Simulation summary

4H-CSi, Cl substituting for C complexed with O at an interstitial site, 4H polytype, +3 charge state, C site with 4 Si neighbors at 1.88–1.90 Å
functional: r2SCAN
Bader partial charge q on one silicon atom lying 1.9 Å from the defect center: 2.73 e
Bader partial charge q on one carbon atom lying 2.1 Å from the defect center: -1.52 e
Bader partial charge q on one silicon atom lying 2.3 Å from the defect center: 2.70 e
Bader partial charge q on one carbon atom lying 2.5 Å from the defect center: -2.71 e
Bader partial charge q on one silicon atom lying 2.6 Å from the defect center: 2.86 e
Bader partial charge q on one silicon atom lying 2.7 Å from the defect center: 2.70 e

pristine α-Al₂O₃(0001), Si atom (in C6H16NSi; bonded to 2 H and N, and to 2 O of the surface) of the adsorbed product of the step SiH3* → SiH2* + H* (earlier: SiH3(NiPr2) dissociates at its bond to NiPr2), surface coverage 0.73 nm⁻²
functional: r2SCAN on r2SCAN+rVV10 geometries
remark: the product may have lower forms
initial-state Bader charge of Si (no core hole): 2.86 e
Bader charge of Si with the core hole (hole charge included): 2.29 e
core-hole-induced increase in the adsorbate's Bader electron count (overestimates CT): 0.47

bare Pnma-NiSi(010) (shortest cell edge along b), surface Si atom (bonded to 4 Ni and Si, and to N of the adsorbate; 0.2 Å above the adsorbate-free surface's top heavy atom) beside intact adsorbed HfCp(NMe2)3, surface coverage 0.44 nm⁻²
functional: r2SCAN on r2SCAN+rVV10 geometries
remark: the thin slab distorts; the surface is metastable, as it has a lower form
initial-state Bader charge of Si (no core hole): 0.67 e
Bader charge of Si with the core hole (hole charge included): -0.01 e

hydroxylated wurtzite ZnO(10-10), with 3.0 terminal OH, 3.0 bridging OH and 3.0 H2O per nm², Si atom (in C3H9Si; bonded to 3 C, and to O of the surface) of reacted SiMe3Cl (split into C3H10OSi (with OH from the slab, with no bond to the surface) and Cl (on Zn)), coverage 0.75 per nm²
functional: r2SCAN on r2SCAN+rVV10 geometries
remark: other products may be lower
initial-state Bader charge of Si (no core hole): 2.90 e
Bader charge of Si with the core hole (hole charge included): 2.14 e
core-hole-induced increase in the adsorbate's Bader electron count (overestimates CT): 0.23

bare Si(111) reconstructed 2×2 with adatoms and rest atoms, surface Si atom (bonded to 4 Si; 2.1 Å below the adsorbate-free surface's top heavy atom; one of 2 alike) beside reacted HF (split into F (on Si) and H (on Si)), surface coverage 0.65 nm⁻²
functional: r2SCAN on r2SCAN+rVV10 geometries
remark: the real surface's full reconstruction is left out; other products may be lower
initial-state Bader charge of Si (no core hole): -0.09 e
Bader charge of Si with the core hole (hole charge included): -1.48 e
max–min spread in initial-state Si 2p3/2 chemical shifts among like atoms: 0.15 eV

amorphous HfO2 with 6.7 OH per nm², Si atom (bonded to C and 3 Cl, and to O of the surface) of intact adsorbed SiMeCl3, coverage 0.84 per nm²
functional: r2SCAN on r2SCAN+rVV10 geometries
remark: one small patch, and a learned potential made the glass; at best metastable, as a reacted form is lower; a bond of the surface opens
initial-state Bader charge of Si (no core hole): 2.89 e
Bader charge of Si with the core hole (hole charge included): 2.24 e
core-hole-induced increase in the adsorbate's Bader electron count (overestimates CT): 0.29

AlMo₃ (space group #223), Si diffusion via vacancies, from substitutional Si on the Mo sublattice plus an Mo vacancy, the most stable pair having Si on an Al site
functional: r2SCAN
Bader charge of Si in the lowest-energy configuration: -0.83 e
m_Si, lowest-energy state: 0 μB
defect relaxation volume in the ground state: -5.8 Å^3
minimum Si-Al distance in the ground state: 2.69 angstrom
minimum Si-Mo distance in the ground state: 2.71 angstrom

bare β-Si₃N₄ (0001) surface, surface Si atom (bonded to 3 N, and to N of the adsorbate; 0.2 Å below the adsorbate-free surface's top heavy atom; Si-N 1.73 to 1.76 Å, Si-adsorbate N 1.81 Å) beside intact adsorbed SiH2(NEt2)2, surface coverage 0.67 nm⁻²
functional: r2SCAN on r2SCAN+rVV10 geometries
remark: the surface is metastable, as it has a lower form; partly dissociated, with a bond stretched by over 18%; at best metastable, as a reacted form is lower
initial-state Bader charge of Si (no core hole): 3.05 e
Bader charge of Si with the core hole (hole charge included): 2.92 e

bare C54-TiSi2(001), surface Si atom (bonded to 3 Si and 4 Ti, and to Al of the adsorbate; 0.5 Å below the adsorbate-free surface's top heavy atom) beside reacted AlMeCl2 (inserted into a surface bond), coverage 0.64 per nm²
functional: r2SCAN on r2SCAN+rVV10 geometries
remark: the thin slab distorts; the surface is metastable, as it has a lower form; other products may be lower
initial-state Bader charge of Si (no core hole): -0.92 e
Bader charge of Si with the core hole (hole charge included): -1.84 e

AlOs (space group #221), Si diffusion via vacancies, occupying the Al lattice site, associated with a missing Al atom
functional: r2SCAN
QTAIM (Bader) net atomic charge of Si at the saddle point: 0.98 e
local magnetic moment on Si in the transition state: 0 μB
V_rel (saddle point): -0.8 Å^3
shortest Si-Os interatomic distance at the saddle point: 2.51 angstrom
shortest Si-Al interatomic distance at the saddle point: 2.99 angstrom